Computed values

formula; space group; system; method; remark; result
diamond cubic Si; Fd-3m; interstitial C next to interstitial O, in its lowest form at each charge; HSE; -; "lowest of the three principal elastic dipole components, charge +1, Fermi level pinned to the VBM (positive = lattice dilation) -0.4 eV; intermediate principal value of the elastic dipole tensor (positive = expansive) for charge state +1, Fermi level at the VBM 8.0 eV; largest elastic dipole eigenvalue at charge +1, Fermi energy at the valence-band maximum (positive if the lattice expands) 22.9 eV"
4H-SiC; P63mc; missing Si atom (v_Si), in its lowest form at each charge; DD-r²SCAN; not checked against measurements; "lowest of the three principal elastic dipole components, charge -1, Fermi level pinned to the VBM (positive = lattice dilation) 2.3 eV; intermediate principal value of the elastic dipole tensor (positive = expansive) for charge state -1, Fermi level at the VBM 2.3 eV; largest elastic dipole eigenvalue at charge -1, Fermi energy at the valence-band maximum (positive if the lattice expands) 6.2 eV"
baddeleyite-type HfO2; -; missing Hf atom adjacent to Hf-site Sn (v_Hf–Sn_Hf), in the lowest form on its migration path; HSE; "a rival form or path lies close; not checked against measurements"; "lowest of the three principal elastic dipole components, charge -4, Fermi level pinned to the VBM (positive = lattice dilation) 4.9 eV; intermediate principal value of the elastic dipole tensor (positive = expansive) for charge state -4, Fermi level at the VBM 9.2 eV; largest elastic dipole eigenvalue at charge -4, Fermi energy at the valence-band maximum (positive if the lattice expands) 24.1 eV"
InGaZnO4; P2/m; W on In's site next to Zn on Ga's site, with its cations ordered, in its lowest form at each charge; HSE; not checked against measurements; "lowest of the three principal elastic dipole components, charge +2, Fermi level pinned to the VBM (positive = lattice dilation) -1.2 eV; intermediate principal value of the elastic dipole tensor (positive = expansive) for charge state +2, Fermi level at the VBM 7.2 eV; largest elastic dipole eigenvalue at charge +2, Fermi energy at the valence-band maximum (positive if the lattice expands) 17.6 eV"
Ta; Im-3m; Ru on Ta's site next to a vacancy of Ta, in the lowest form on its migration path; RPBE; the same calculation in PBEsol missed its lab check; "minimum principal component of the elastic dipole tensor (positive = expansive) -16.3 eV; intermediate eigenvalue of the elastic dipole tensor (positive for lattice expansion) -16.0 eV; largest eigenvalue of the defect force-dipole tensor (positive when the defect expands the lattice) -16.0 eV"
C54-TiSi2; -; missing Ti atom adjacent to Ti-site Ge (v_Ti–Ge_Ti), in the lowest form on its migration path; RPBE; "a rival form or path lies close; not checked against measurements"; "minimum principal component of the elastic dipole tensor (positive = expansive) -7.0 eV; intermediate eigenvalue of the elastic dipole tensor (positive for lattice expansion) 1.8 eV; largest eigenvalue of the defect force-dipole tensor (positive when the defect expands the lattice) 8.6 eV"
GaN; -; interstitial Mn atom (Mn_i), in the lowest form on its migration path; r²SCAN; "a rival form or path lies close; the supercell may bias an open shell's anisotropy; not checked against measurements"; "lowest of the three principal elastic dipole components, charge +2, Fermi level pinned to the VBM (positive = lattice dilation) 13.0 eV; intermediate principal value of the elastic dipole tensor (positive = expansive) for charge state +2, Fermi level at the VBM 20.7 eV; largest elastic dipole eigenvalue at charge +2, Fermi energy at the valence-band maximum (positive if the lattice expands) 20.7 eV"
ordered Hf0.5Zr0.5O2; Pc; Hf-site Ge (Ge_Hf), an ordered alloy, in its lowest form at each charge; DD-r²SCAN; not checked against measurements; "lowest of the three principal elastic dipole components, charge -2, Fermi level pinned to the VBM (positive = lattice dilation) 10.0 eV; intermediate principal value of the elastic dipole tensor (positive = expansive) for charge state -2, Fermi level at the VBM 13.2 eV; largest elastic dipole eigenvalue at charge -2, Fermi energy at the valence-band maximum (positive if the lattice expands) 19.2 eV"
AlN; -; N-site Si (Si_N), in its lowest form at each charge; DD-r²SCAN; not checked against measurements; "lowest of the three principal elastic dipole components, charge +1, Fermi level pinned to the VBM (positive = lattice dilation) 17.5 eV; intermediate principal value of the elastic dipole tensor (positive = expansive) for charge state +1, Fermi level at the VBM 23.5 eV; largest elastic dipole eigenvalue at charge +1, Fermi energy at the valence-band maximum (positive if the lattice expands) 25.8 eV"
alpha-Al2O3; R-3c; Al-site C (C_Al), in its lowest form at each charge; r²SCAN; not checked against measurements; "lowest of the three principal elastic dipole components, charge +1, Fermi level pinned to the VBM (positive = lattice dilation) -2.9 eV; intermediate principal value of the elastic dipole tensor (positive = expansive) for charge state +1, Fermi level at the VBM -2.9 eV; largest elastic dipole eigenvalue at charge +1, Fermi energy at the valence-band maximum (positive if the lattice expands) 15.4 eV"
beta-Si3N4; -; interstitial H atom adjacent to Si-site Al (H_i–Al_Si), in its lowest form at each charge; r²SCAN; "the pair may not be bound; not checked against measurements"; "lowest of the three principal elastic dipole components, charge -2, Fermi level pinned to the VBM (positive = lattice dilation) 11.3 eV; intermediate principal value of the elastic dipole tensor (positive = expansive) for charge state -2, Fermi level at the VBM 12.5 eV; largest elastic dipole eigenvalue at charge -2, Fermi energy at the valence-band maximum (positive if the lattice expands) 19.6 eV"
cubic diamond (C); -; interstitial H atom adjacent to an interstitial H atom (H_i–H_i), in its lowest form at each charge; DD-r²SCAN; -; "algebraically smallest eigenvalue of Pij, the elastic dipole tensor, in the 0 charge state (positive if the crystal expands) 13.3 eV; P2 (q = 0), elastic dipole tensor eigenvalue with P1 ≤ P2 ≤ P3 (positive for expansion) 13.3 eV; largest principal value of the elastic dipole tensor in charge state 0 (positive for lattice expansion) 40.3 eV"
MnP-type NiSi; Pnma; Sb on Si's site; RPBE; not checked against measurements; "minimum principal component of the elastic dipole tensor (positive = expansive) 9.3 eV; intermediate eigenvalue of the elastic dipole tensor (positive for lattice expansion) 11.9 eV; largest eigenvalue of the defect force-dipole tensor (positive when the defect expands the lattice) 12.1 eV"
MgO; -; Mg-site Nb (Nb_Mg), in its lowest form at each charge; DD-r²SCAN; "the supercell may bias an open shell's anisotropy; not checked against measurements"; "lowest of the three principal elastic dipole components, charge +1, Fermi level pinned to the VBM (positive = lattice dilation) 7.1 eV; intermediate principal value of the elastic dipole tensor (positive = expansive) for charge state +1, Fermi level at the VBM 7.1 eV; largest elastic dipole eigenvalue at charge +1, Fermi energy at the valence-band maximum (positive if the lattice expands) 9.6 eV"
β-Ga2O3; C2/m; interstitial Pd, in the lowest form on its migration path; HSE; not checked against measurements; "algebraically smallest eigenvalue of Pij, the elastic dipole tensor, in the 0 charge state (positive if the crystal expands) 13.5 eV; P2 (q = 0), elastic dipole tensor eigenvalue with P1 ≤ P2 ≤ P3 (positive for expansion) 21.0 eV; largest principal value of the elastic dipole tensor in charge state 0 (positive for lattice expansion) 22.7 eV"
α-quartz SiO2; P3221; O self-interstitial adjacent to Si-site As (O_i–As_Si), in its lowest form at each charge; HSE; "the supercell may bias an open shell's anisotropy; not checked against measurements"; "algebraically smallest eigenvalue of Pij, the elastic dipole tensor, in the 0 charge state (positive if the crystal expands) 0.6 eV; P2 (q = 0), elastic dipole tensor eigenvalue with P1 ≤ P2 ≤ P3 (positive for expansion) 3.1 eV; largest principal value of the elastic dipole tensor in charge state 0 (positive for lattice expansion) 4.0 eV"
Cu; -; monovacancy adjacent to a substitutional Cr dopant (v_Cu–Cr_Cu), in the lowest form on its migration path; r²SCAN; "a rival form or path lies close; the same calculation in PBEsol missed its lab check"; "minimum principal component of the elastic dipole tensor (positive = expansive) -1.4 eV; intermediate eigenvalue of the elastic dipole tensor (positive for lattice expansion) 0.4 eV; largest eigenvalue of the defect force-dipole tensor (positive when the defect expands the lattice) 1.2 eV"
zinc-blende GaAs; F-43m; B on Ga's site next to O on As's site, in its lowest form at each charge; HSE; -; "lowest of the three principal elastic dipole components, charge +1, Fermi level pinned to the VBM (positive = lattice dilation) -7.0 eV; intermediate principal value of the elastic dipole tensor (positive = expansive) for charge state +1, Fermi level at the VBM -3.9 eV; largest elastic dipole eigenvalue at charge +1, Fermi energy at the valence-band maximum (positive if the lattice expands) 2.5 eV"
zircon-type ZrSiO4; -; interstitial H atom adjacent to a missing Zr atom (H_i–v_Zr), in its lowest form at each charge; HSE; not checked against measurements; "lowest of the three principal elastic dipole components, charge -3, Fermi level pinned to the VBM (positive = lattice dilation) 10.7 eV; intermediate principal value of the elastic dipole tensor (positive = expansive) for charge state -3, Fermi level at the VBM 12.8 eV; largest elastic dipole eigenvalue at charge -3, Fermi energy at the valence-band maximum (positive if the lattice expands) 21.6 eV"
ZnO; -; missing O atom adjacent to O-site C (v_O–C_O), in the lowest form on its migration path; r²SCAN; "a rival form or path lies close; not checked against measurements"; "algebraically smallest eigenvalue of Pij, the elastic dipole tensor, in the 0 charge state (positive if the crystal expands) -3.2 eV; P2 (q = 0), elastic dipole tensor eigenvalue with P1 ≤ P2 ≤ P3 (positive for expansion) 7.7 eV; largest principal value of the elastic dipole tensor in charge state 0 (positive for lattice expansion) 9.4 eV"
c-BN; -; B-site Cr (Cr_B), in its lowest form at each charge; r²SCAN; not checked against measurements; "algebraically smallest eigenvalue of Pij, the elastic dipole tensor, in the 0 charge state (positive if the crystal expands) 20.7 eV; P2 (q = 0), elastic dipole tensor eigenvalue with P1 ≤ P2 ≤ P3 (positive for expansion) 22.1 eV; largest principal value of the elastic dipole tensor in charge state 0 (positive for lattice expansion) 33.5 eV"
bixbyite In2O3; -; In-site Rh (Rh_In), in its lowest form at each charge; r²SCAN; "the supercell may bias an open shell's anisotropy; not checked against measurements"; "lowest of the three principal elastic dipole components, charge +1, Fermi level pinned to the VBM (positive = lattice dilation) -7.4 eV; intermediate principal value of the elastic dipole tensor (positive = expansive) for charge state +1, Fermi level at the VBM -6.3 eV; largest elastic dipole eigenvalue at charge +1, Fermi energy at the valence-band maximum (positive if the lattice expands) -5.6 eV"
zinc-blende ZnS; F-43m; O on S's site next to a vacancy of S, in the lowest form on its migration path; r²SCAN; "a rival form or path lies close; not checked against measurements"; "algebraically smallest eigenvalue of Pij, the elastic dipole tensor, in the 0 charge state (positive if the crystal expands) -21.4 eV; P2 (q = 0), elastic dipole tensor eigenvalue with P1 ≤ P2 ≤ P3 (positive for expansion) -21.2 eV; largest principal value of the elastic dipole tensor in charge state 0 (positive for lattice expansion) -12.5 eV"
anatase TiO2; -; interstitial Al atom (Al_i), in the lowest form on its migration path; r²SCAN; not checked against measurements; "lowest of the three principal elastic dipole components, charge +3, Fermi level pinned to the VBM (positive = lattice dilation) 10.7 eV; intermediate principal value of the elastic dipole tensor (positive = expansive) for charge state +3, Fermi level at the VBM 14.9 eV; largest elastic dipole eigenvalue at charge +3, Fermi energy at the valence-band maximum (positive if the lattice expands) 16.4 eV"